## SrGa4O7 [Pmn21], holes
r²SCAN with spin–orbit coupling results
remark: The holes are so heavy that they may hop rather than move in bands, which the calculation assumes
peak thermoelectric power factor per relaxation time at 300 K: 12 ×10¹⁰ W/(m K² s)
peak thermoelectric power factor per relaxation time at 600 K: 13 ×10¹⁰ W/(m K² s)
peak thermoelectric power factor per relaxation time at 900 K: 14 ×10¹⁰ W/(m K² s)

## Cd2BeO3 [Cmc2_1], holes in the valence band
r²SCAN with spin–orbit coupling results
remark: The undoped crystal's own electrons and holes change the coefficient by 10 μV/K or more up to 10¹⁸ per cm³ at 900 K, and the second set's often at heavier doping and lower temperature too. Those values hang on the gap, and on giving electrons and holes the same relaxation time. r2SCAN usually makes a gap too narrow. HSE06 gives these bands a gap of 2.15 eV
peak thermoelectric power factor per relaxation time at 300 K: 24 ×10¹⁰ W/(m K² s)
peak thermoelectric power factor per relaxation time at 600 K: 48 ×10¹⁰ W/(m K² s)
peak thermoelectric power factor per relaxation time at 900 K: 61 ×10¹⁰ W/(m K² s)

## Ba2Pb [Pnma], conduction electrons
HSE06 with spin–orbit coupling results
peak thermoelectric power factor per relaxation time at 300 K for a thermopower magnitude of 100 μV/K or more: 2.8 ×10¹⁰ W/(m K² s)
peak thermoelectric power factor per relaxation time at 600 K for a thermopower magnitude of 100 μV/K or more: 11 ×10¹⁰ W/(m K² s)

## NASICON-type NaSn2(PO4)3 [R-3], conduction electrons
HSE06 with spin–orbit coupling results
peak thermoelectric power factor per relaxation time at 300 K: 2.9 ×10¹⁰ W/(m K² s)
peak thermoelectric power factor per relaxation time at 600 K: 8.1 ×10¹⁰ W/(m K² s)
peak thermoelectric power factor per relaxation time at 900 K: 15 ×10¹⁰ W/(m K² s)

## SrP [P-62m], electrons
r²SCAN with spin–orbit coupling results
remark: The undoped crystal's own electrons and holes change the coefficient by 10 μV/K or more up to 10¹⁸ per cm³ at 900 K, and the second set's often at heavier doping and lower temperature too. Those values hang on the gap, and on giving electrons and holes the same relaxation time. r2SCAN usually makes a gap too narrow. HSE06 gives these bands a gap of 1.12 eV
peak thermoelectric power factor per relaxation time at 300 K: 8.7 ×10¹⁰ W/(m K² s)
peak thermoelectric power factor per relaxation time at 600 K: 34 ×10¹⁰ W/(m K² s)
peak thermoelectric power factor per relaxation time at 900 K: 64 ×10¹⁰ W/(m K² s)

## CaTiTeO6 [P312], conduction electrons
r²SCAN with spin–orbit coupling results
peak thermoelectric power factor per relaxation time at 300 K: 4.9 ×10¹⁰ W/(m K² s)
peak thermoelectric power factor per relaxation time at 600 K: 13 ×10¹⁰ W/(m K² s)
peak thermoelectric power factor per relaxation time at 900 K: 18 ×10¹⁰ W/(m K² s)

## Y3GaO6 [Cmc2_1], conduction electrons
HSE06 with spin–orbit coupling results
peak thermoelectric power factor per relaxation time at 300 K: 2.8 ×10¹⁰ W/(m K² s)
peak thermoelectric power factor per relaxation time at 600 K: 7.5 ×10¹⁰ W/(m K² s)
peak thermoelectric power factor per relaxation time at 900 K: 13 ×10¹⁰ W/(m K² s)

## ScAgGe [P-62m], conduction electrons
HSE06 with spin–orbit coupling results
peak thermoelectric power factor per relaxation time at 300 K: 2.2 ×10¹⁰ W/(m K² s)
peak thermoelectric power factor per relaxation time at 600 K: 2.6 ×10¹⁰ W/(m K² s)
peak thermoelectric power factor per relaxation time at 900 K: 4.4 ×10¹⁰ W/(m K² s)

## CaSb2O4 [C2/m], holes in the valence band
HSE06 with spin–orbit coupling results
peak thermoelectric power factor per relaxation time at 300 K: 6.8 ×10¹⁰ W/(m K² s)
peak thermoelectric power factor per relaxation time at 600 K: 16 ×10¹⁰ W/(m K² s)
peak thermoelectric power factor per relaxation time at 900 K: 29 ×10¹⁰ W/(m K² s)

## Ba2LaTaO6 [C2/m], conduction electrons
HSE06 with spin–orbit coupling results
peak thermoelectric power factor per relaxation time at 300 K: 14 ×10¹⁰ W/(m K² s)
peak thermoelectric power factor per relaxation time at 600 K: 44 ×10¹⁰ W/(m K² s)
peak thermoelectric power factor per relaxation time at 900 K: 76 ×10¹⁰ W/(m K² s)

## KAuF6 [R-3m], electrons
HSE06 with spin–orbit coupling results
peak thermoelectric power factor per relaxation time at 300 K: 33 ×10¹⁰ W/(m K² s)
peak thermoelectric power factor per relaxation time at 600 K: 42 ×10¹⁰ W/(m K² s)
peak thermoelectric power factor per relaxation time at 900 K: 40 ×10¹⁰ W/(m K² s)

## Ca3Al2As4 [C2/c], holes in the valence band
r²SCAN with spin–orbit coupling results
peak thermoelectric power factor per relaxation time at 300 K: 2.8 ×10¹⁰ W/(m K² s)
peak thermoelectric power factor per relaxation time at 600 K: 7.6 ×10¹⁰ W/(m K² s)
peak thermoelectric power factor per relaxation time at 900 K: 13 ×10¹⁰ W/(m K² s)

## ordered Hf0.5Ti0.5O2 [I4_1md], conduction electrons
r²SCAN with spin–orbit coupling results
peak thermoelectric power factor per relaxation time at 300 K: 34 ×10¹⁰ W/(m K² s)
peak thermoelectric power factor per relaxation time at 600 K: 45 ×10¹⁰ W/(m K² s)
peak thermoelectric power factor per relaxation time at 900 K: 47 ×10¹⁰ W/(m K² s)

## Pb2CdO2Cl2 [C2/m], holes in the valence band
HSE06 with spin–orbit coupling results
peak thermoelectric power factor per relaxation time at 300 K for a thermopower magnitude of 100 μV/K or more: 6.9 ×10¹⁰ W/(m K² s)

## MgHfO3 (magnesium hafnate) [R3c], holes in the valence band
r²SCAN with spin–orbit coupling results
peak thermoelectric power factor per relaxation time at 300 K: 22 ×10¹⁰ W/(m K² s)
peak thermoelectric power factor per relaxation time at 600 K: 33 ×10¹⁰ W/(m K² s)
peak thermoelectric power factor per relaxation time at 900 K: 33 ×10¹⁰ W/(m K² s)

## Cu2HgSnSe4 [Pmn21], holes
r²SCAN with spin–orbit coupling results
remark: The undoped crystal's own electrons and holes change the coefficient by 10 μV/K or more up to 10¹⁹ per cm³ at 300 K, up to 10²⁰ at 600 K and up to 10²⁰ at 900 K, and the second set's often at heavier doping and lower temperature too. Those values, of which some even have their sign reversed, hang on the gap, and on giving electrons and holes the same relaxation time. r2SCAN can close a real gap
peak thermoelectric power factor per relaxation time at 300 K for a thermopower magnitude of 100 μV/K or more: 7.7 ×10¹⁰ W/(m K² s)

## Ca6SnO8 [Fm-3m], holes in the valence band
r²SCAN with spin–orbit coupling results
peak thermoelectric power factor per relaxation time at 300 K: 35 ×10¹⁰ W/(m K² s)
peak thermoelectric power factor per relaxation time at 600 K: 53 ×10¹⁰ W/(m K² s)
peak thermoelectric power factor per relaxation time at 900 K: 51 ×10¹⁰ W/(m K² s)

## AuGeAs [C2], electrons
r²SCAN with spin–orbit coupling results
remark: The undoped crystal's own electrons and holes change the coefficient by 10 μV/K or more up to 10¹⁹ per cm³ at 600 K and up to 10²⁰ at 900 K, and the second set's often at heavier doping and lower temperature too. Those values hang on the gap, and on giving electrons and holes the same relaxation time. r2SCAN usually makes a gap too narrow. HSE06 gives these bands a gap of 0.46 eV
peak thermoelectric power factor per relaxation time at 300 K: 18 ×10¹⁰ W/(m K² s)
peak thermoelectric power factor per relaxation time at 600 K: 54 ×10¹⁰ W/(m K² s)
peak thermoelectric power factor per relaxation time at 900 K: 91 ×10¹⁰ W/(m K² s)

## CH3NH3AsO2·H2O [P2_1], holes in the valence band
r²SCAN with spin–orbit coupling results
peak thermoelectric power factor per relaxation time at 300 K: 5.3 ×10¹⁰ W/(m K² s)
peak thermoelectric power factor per relaxation time at 600 K: 9.2 ×10¹⁰ W/(m K² s)
peak thermoelectric power factor per relaxation time at 900 K: 11 ×10¹⁰ W/(m K² s)

## Nd2O2Se (neodymium oxyselenide) [P-3m1], holes in the valence band
r²SCAN with spin–orbit coupling results
peak thermoelectric power factor per relaxation time at 300 K: 5.1 ×10¹⁰ W/(m K² s)
peak thermoelectric power factor per relaxation time at 600 K: 14 ×10¹⁰ W/(m K² s)
peak thermoelectric power factor per relaxation time at 900 K: 26 ×10¹⁰ W/(m K² s)

## CuTaO3 [C2/m], holes
HSE06 with spin–orbit coupling results
remark: The holes are so heavy that they may hop rather than move in bands, which the calculation assumes
peak thermoelectric power factor per relaxation time at 300 K: 3.5 ×10¹⁰ W/(m K² s)
peak thermoelectric power factor per relaxation time at 600 K: 3.5 ×10¹⁰ W/(m K² s)
peak thermoelectric power factor per relaxation time at 900 K: 4.0 ×10¹⁰ W/(m K² s)

## AgZn2GaSe4 [Pm], electrons
r²SCAN with spin–orbit coupling results
remark: The undoped crystal's own electrons and holes change the coefficient by 10 μV/K or more up to 10¹⁸ per cm³ at 300 K, up to 10¹⁹ at 600 K and up to 10¹⁹ at 900 K, and the second set's often at heavier doping and lower temperature too. Those values hang on the gap, and on giving electrons and holes the same relaxation time. r2SCAN usually makes a gap too narrow. HSE06 gives these bands a gap of 0.53 eV
peak thermoelectric power factor per relaxation time at 300 K: 1.0 ×10¹⁰ W/(m K² s)
peak thermoelectric power factor per relaxation time at 600 K: 3.6 ×10¹⁰ W/(m K² s)
peak thermoelectric power factor per relaxation time at 900 K: 8.2 ×10¹⁰ W/(m K² s)

## ordered ZnGe0.5Si0.5N2 [I-4], conduction electrons
HSE06 with spin–orbit coupling results
peak thermoelectric power factor per relaxation time at 300 K: 2.2 ×10¹⁰ W/(m K² s)
peak thermoelectric power factor per relaxation time at 600 K: 6.0 ×10¹⁰ W/(m K² s)
peak thermoelectric power factor per relaxation time at 900 K: 11 ×10¹⁰ W/(m K² s)

## B1 lanthanum monophosphide, holes in the valence band
r²SCAN with spin–orbit coupling results
remark: The undoped crystal's own electrons and holes change the coefficient by 10 μV/K or more up to 10¹⁹ per cm³ at 300 K, up to 10²⁰ at 600 K and up to 10²⁰ at 900 K, and the second set's often at heavier doping and lower temperature too. Those values, of which some even have their sign reversed, hang on the gap, and on giving electrons and holes the same relaxation time. r2SCAN usually makes a gap too narrow. HSE06 gives these bands a gap of 0.07 eV
peak thermoelectric power factor per relaxation time at 300 K: 25 ×10¹⁰ W/(m K² s)
peak thermoelectric power factor per relaxation time at 600 K: 83 ×10¹⁰ W/(m K² s)
peak thermoelectric power factor per relaxation time at 900 K: 140 ×10¹⁰ W/(m K² s)

## BaPdF4 [I4/mcm], conduction electrons
HSE06 with spin–orbit coupling results
peak thermoelectric power factor per relaxation time at 300 K: 11 ×10¹⁰ W/(m K² s)
peak thermoelectric power factor per relaxation time at 600 K: 21 ×10¹⁰ W/(m K² s)
peak thermoelectric power factor per relaxation time at 900 K: 22 ×10¹⁰ W/(m K² s)

## BaAu2F8 [I-4], electrons
r²SCAN with spin–orbit coupling results
remark: The electrons are so heavy that they may hop rather than move in bands, which the calculation assumes
peak thermoelectric power factor per relaxation time at 300 K: 4.4 ×10¹⁰ W/(m K² s)
peak thermoelectric power factor per relaxation time at 600 K: 4.5 ×10¹⁰ W/(m K² s)
peak thermoelectric power factor per relaxation time at 900 K: 3.7 ×10¹⁰ W/(m K² s)

## Ba2SnSbP [P21/m], holes
r²SCAN with spin–orbit coupling results
remark: The undoped crystal's own electrons and holes change the coefficient by 10 μV/K or more up to 10¹⁹ per cm³ at 300 K, up to 10²⁰ at 600 K and up to 10²⁰ at 900 K, and the second set's often at heavier doping and lower temperature too. Those values, of which some even have their sign reversed, hang on the gap, and on giving electrons and holes the same relaxation time. r2SCAN usually makes a gap too narrow. HSE06 gives these bands a gap of 0.23 eV
peak thermoelectric power factor per relaxation time at 300 K: 7.2 ×10¹⁰ W/(m K² s)
peak thermoelectric power factor per relaxation time at 600 K: 12 ×10¹⁰ W/(m K² s)
peak thermoelectric power factor per relaxation time at 900 K: 13 ×10¹⁰ W/(m K² s)

## PtSnO4 [I4_1md], conduction electrons
r²SCAN with spin–orbit coupling results
remark: The undoped crystal's own electrons and holes change the coefficient by 10 μV/K or more up to 10¹⁸ per cm³ at 900 K, and the second set's often at heavier doping and lower temperature too. Those values hang on the gap, and on giving electrons and holes the same relaxation time. r2SCAN usually makes a gap too narrow. HSE06 gives these bands a gap of 2.63 eV
peak thermoelectric power factor per relaxation time at 300 K: 11 ×10¹⁰ W/(m K² s)
peak thermoelectric power factor per relaxation time at 600 K: 29 ×10¹⁰ W/(m K² s)
peak thermoelectric power factor per relaxation time at 900 K: 41 ×10¹⁰ W/(m K² s)

## SmPdAs [P6_3mc], holes in the valence band
r²SCAN with spin–orbit coupling results
remark: The undoped crystal's own electrons and holes change the coefficient by 10 μV/K or more up to 10²⁰ per cm³ at 300 K, up to 10²⁰ at 600 K and up to 10²¹ at 900 K, and the second set's often at heavier doping and lower temperature too. Those values, of which some even have their sign reversed, hang on the overlap, and on giving electrons and holes the same relaxation time. r2SCAN can close a real gap. In the DFT code and without spin-orbit coupling, HSE06 gives these bands no gap
peak thermoelectric power factor per relaxation time at 300 K: 3.1 ×10¹⁰ W/(m K² s)
peak thermoelectric power factor per relaxation time at 600 K: 7.1 ×10¹⁰ W/(m K² s)
peak thermoelectric power factor per relaxation time at 900 K: 9.3 ×10¹⁰ W/(m K² s)

## LiRhO2 [Fd-3m], conduction electrons
HSE06 with spin–orbit coupling results
peak thermoelectric power factor per relaxation time at 300 K: 24 ×10¹⁰ W/(m K² s)
peak thermoelectric power factor per relaxation time at 600 K: 56 ×10¹⁰ W/(m K² s)
peak thermoelectric power factor per relaxation time at 900 K: 75 ×10¹⁰ W/(m K² s)

## TiSe5 [Cmcm], holes
r²SCAN with spin–orbit coupling results
remark: The undoped crystal's own electrons and holes change the coefficient by 10 μV/K or more up to 10¹⁹ per cm³ at 300 K, up to 10¹⁹ at 600 K and up to 10²⁰ at 900 K, and the second set's often at heavier doping and lower temperature too. Those values, of which some even have their sign reversed, hang on the gap, and on giving electrons and holes the same relaxation time. r2SCAN usually makes a gap too narrow. HSE06 gives these bands a gap of 0.13 eV
peak thermoelectric power factor per relaxation time at 300 K: 11 ×10¹⁰ W/(m K² s)
peak thermoelectric power factor per relaxation time at 600 K: 16 ×10¹⁰ W/(m K² s)
peak thermoelectric power factor per relaxation time at 900 K: 33 ×10¹⁰ W/(m K² s)

## defect chalcopyrite zinc indium telluride, conduction electrons
r²SCAN with spin–orbit coupling results
peak thermoelectric power factor per relaxation time at 300 K: 10 ×10¹⁰ W/(m K² s)
peak thermoelectric power factor per relaxation time at 600 K: 35 ×10¹⁰ W/(m K² s)
peak thermoelectric power factor per relaxation time at 900 K: 63 ×10¹⁰ W/(m K² s)